{"formula": "TlCuMoSe2S2", "sg": "C2", "xc": "r2SCAN meta-GGA", "bulk elastic modulus [GPa]": 12}
{"formula": "BaCrSb", "sg": "P4/nmm, tetragonal", "xc": "r2SCAN+rVV10", "bulk elastic modulus [GPa]": 41}
{"formula": "Co₂Ni₃", "sg": "I4/mmm, tetragonal", "xc": "r2SCAN meta-GGA", "bulk elastic modulus [GPa]": 223}
{"formula": "Mg₅Nb₃O₁₂", "sg": "R3c, rhombohedral", "xc": "DFT (PBEsol)", "bulk elastic modulus [GPa]": 160}
{"formula": "FrK2As", "sg": "Fm-3m", "xc": "DFT (PBEsol)", "bulk elastic modulus [GPa]": 15}
{"formula": "Cu15Fe3Sc16AlTiO38N", "sg": "Cm", "xc": "r2SCAN+U", "bulk elastic modulus [GPa]": 155}
{"formula": "tellurite (O₂Te)", "xc": "r2SCAN+D4", "bulk elastic modulus [GPa]": 35, "experimental value": "bulk modulus 51.3 GPa (orthorhombic)"}
{"formula": "B₂MoO₆", "sg": "P1, triclinic", "xc": "r2SCAN meta-GGA", "bulk elastic modulus [GPa]": 34}
{"formula": "Ba₂₁Bi₈Br₁₈", "sg": "Fm3̄m, cubic", "xc": "r2SCAN meta-GGA", "bulk elastic modulus [GPa]": 16}
{"formula": "NbCrMnAl5", "sg": "I4mm", "xc": "r2SCAN meta-GGA", "bulk elastic modulus [GPa]": 132}
{"formula": "KN₁₂Sr₅TaTi₄V", "sg": "P4mm, tetragonal", "xc": "r2SCAN meta-GGA", "bulk elastic modulus [GPa]": 124}
{"formula": "2H-CSi", "sg": "P6₃mc, hexagonal", "xc": "r2SCAN+rVV10", "bulk elastic modulus [GPa]": 230, "experimental value": "CSi (phase not stated): bulk modulus 226 GPa (ceramic, ultrasonic pulse-echo)"}
{"formula": "Ac₃Fe₂Ge₆", "sg": "P4̄m2, tetragonal", "xc": "r2SCAN meta-GGA", "bulk elastic modulus [GPa]": 71}
{"formula": "Rb₃SbTe₄", "sg": "R3c, rhombohedral", "xc": "r2SCAN+rVV10", "bulk elastic modulus [GPa]": 12}
{"formula": "Cu₃LaO₁₂Ta₂Tc₂", "sg": "Pn3̄, cubic", "xc": "r2SCAN+U", "bulk elastic modulus [GPa]": 200}
{"formula": "BaBe5P4", "sg": "I-4m2", "xc": "r2SCAN meta-GGA", "bulk elastic modulus [GPa]": 82}
{"formula": "AuIn₂Pd", "sg": "Fm3̄m, cubic", "xc": "r2SCAN+rVV10", "bulk elastic modulus [GPa]": 120}
{"formula": "Li11Ni13O32", "sg": "R32", "xc": "r2SCAN meta-GGA", "bulk elastic modulus [GPa]": 128}
{"formula": "B₆Ta₄Ti", "sg": "Cmmm, orthorhombic", "xc": "r2SCAN meta-GGA", "bulk elastic modulus [GPa]": 292}
{"formula": "Co₃In₂RhZr₂", "sg": "Pn3̄m, cubic", "xc": "r2SCAN meta-GGA", "bulk elastic modulus [GPa]": 146}
{"formula": "Be₄N₄Si", "sg": "P6₃mc, hexagonal", "xc": "r2SCAN meta-GGA", "bulk elastic modulus [GPa]": 224}
{"formula": "CoAsO4", "sg": "I41md", "xc": "r2SCAN+U", "bulk elastic modulus [GPa]": 246}
{"formula": "Li2AuF6", "sg": "P42/mnm", "xc": "r2SCAN meta-GGA", "bulk elastic modulus [GPa]": 48}
{"formula": "K2Nb4O11", "sg": "P1", "xc": "r2SCAN meta-GGA", "bulk elastic modulus [GPa]": 134}